Simulation summary

HfO2(-111) (monoclinic, hydroxylated, terminal OH 2.3/nm², bridging OH 2.3/nm²), band of the Si-N stretch of N bonded to two C, Hf and Si (mixed with the skeletal bend at N bonded to two C, Hf and Si; symmetric Si-C stretch of CH3 bonded to Si; one mode per cell) at the reacting site after the step O-H* + SiMe2(NMe2)2 → O-SiMe2(NMe2)* + HNMe2, 1.3 nm² surface cell; r2SCAN+rVV10 (remark: not checked against measurements; the product may have lower forms); infrared intensity (per cell, field normal to the surface): 12 km/mol
Ta (tantalum) in Im-3m, isolated [110] nanowire with a diameter of 0.63 nm, made, 8 atoms per period; PBEsol + non-self-consistent spin-orbit coupling on rescaled r2SCAN geometries (remark: functionals differ widely on its moments; its moments gain little, and may vanish with more k-points); density of states at the Fermi level: 1.12 states/(eV atom)
amorphous Si3N4 film surface with NH2 and NH site densities of 4.3 and 4.3 nm⁻², respectively, dicarbonyl(methylcyclopentadienyl)(nitrosyl)molybdenum adsorbed on a full inhibitor layer of acetylacetone (enol) (bound by Hacac + NH2* → C5H7O2* + NH3; 3.4 per nm²), less one molecule per cell,, surface cell area 1.16 nm², p = 10 Pa; transition-state theory on rev-vdW-DF2//r2SCAN+rVV10 (remark: not checked against measurements; one patch of a glass that a learned potential made; the slab has a lower form; with estimated vibrations); log10 of the equilibrium fractional coverage by the intact molecule, ignoring reactions (250 °C): -7.8
gaseous CF2ClI, name: chlorodifluoroiodomethane; B2GP-PLYP-D3(BJ)//ωB97X-D3(BJ) (remark: not checked against measurements); vertical electron affinity: 0.18 eV; adiabatic electron affinity: 1.43 eV; anion vertical detachment energy: 2.71 eV
HCl* dissociation to Cl* and H* on the Si-terminated TaSi2(10-12) surface; RPBE//rev-vdW-DF2 (remark: not checked against measurements); reaction energy (each species adsorbed separately): -1.14 eV
adsorbed AlH(N(CH3)2) on RhAl(110) with Al/Rh termination; rev-vdW-DF2; net Bader charge on the adsorbate: 0.89 e; work function change on adsorption (one adsorbate per 1.01 nm²): -0.54 eV; highest harmonic wavenumber of the adsorbate: 2994 cm-1
gaseous LaCl2I, name: dichloroiodolanthanum; CCSD(T)//ωB97X-D3(BJ); vertical ionization energy: 9.69 eV
Mo-doped polar orthorhombic (Pca2_1) HfO2 with Mo on 12.5% of the cation sites and compensating vacancies on 6.25% of the cation sites, zero external stress, random alloy modelled by one Hf26Mo4O64 SQS; DFT-PBEsol (remark: not checked against measurements); mean optical permittivity: 5.43